First-principles data

Within DFT (r2SCAN), YRh2Sb (Fm-3m) is found to have a volume per atom of 18.1 Å3/atom.
rhombohedral cesium germanium triiodide (#160) was studied in r²SCAN+rVV10, where its net magnetic moment μ equals 0.00 Bohr magnetons per atom.
orthorhombic lutetium(III) telluride (#36) was studied in r²SCAN+rVV10, where its enthalpy of formation equals -1.54 eV per atom.
Within r²SCAN+rVV10, monoclinic Cs2PbBr6 (#14) is found to have a mass density of 4.51 g/cm³, a signed distance to the hull of all other phases (positive above) of 27 meV per atom and a cohesive energy of 2.80 eV per atom.
Within DFT (r2SCAN), GdPt2In (P63/mmc) (remark: the magnetic order is undecided) is found to have a largest atomic magnetic moment of 7.07 Bohr magnetons, a volume magnetization μ0M of 1.03 T, a magnitude of the spin polarisation P at the Fermi energy of 12 % and an E(lowest non-FM order) − E(FM) of 2 meV per magnetic atom.
Within vdW-DF3-opt2, rhombohedral LaThI6 (#146) is found to have an enthalpy of formation of -1.25 eV per atom.
OsZn2H6 (P21/c) was studied in DFT (r2SCAN), where its volume per atom equals 8.7 Å3/atom.
The (110) surface of tetragonal PdPb2 (#140) was studied in r²SCAN+rVV10, where its electron work function equals 4.00 eV.
Within hybrid DFT (HSE06), tetragonal BiTh2N2 (#139) is found to have a mass density of 10.01 g/cm³. In experiments on BiTh2N2 (I4/mmm), the density is 10.3 g/cm³ ((Na0.25Bi0.75)2O2Cl type, X-ray density).
Al2AsSb/Ge5Sn3 (anion first, ε = −1.2% in Ge5Sn3) was studied in PBE (remark: positive if it keeps its carrier in the second material), where its offset between the valence band maxima equals 0.612 eV and its CBM offset equals 0.993 eV.
Within r²SCAN, with faces that a learned potential relaxed and DFT didn't, trigonal LiCuTiF6 (#149) is found to have a 5 nm particle formation energy from slabs optimized with a machine learning potential rather than DFT of -2.995 eV per atom.
Pt3Bi2Se2 (I213) was studied in DFT (r2SCAN), where its volume per atom equals 22.8 Å3/atom.
Within PBEsol with a tuned U, an excess hole in bulk MgO is found to have a self-trapping energy of 0.254 eV, a polaron hopping barrier of 0.370 eV and an optical ionisation energy of 1.84 eV.
Pt4Al4H (R3) (no spin) was studied in DFT (r2SCAN), where its volume per atom equals 13.4 Å3/atom.
tetragonal WOS2 (#90) was studied in hybrid DFT (HSE06), where its computed minimum direct energy gap equals 1.02 eV.
ZnO, doped with 10^15 cm⁻³ Li, grown at 1050 °C with anion share 1 was studied in r²SCAN, where its Fermi energy εF at a temperature of 300 K equals 0.266 eV, its acceptor binding energy equals 0.234 eV, its log₁₀ of the solute saturation concentration in cm⁻³ equals 20.90 and its μ − μ_sat equals -2.19 eV.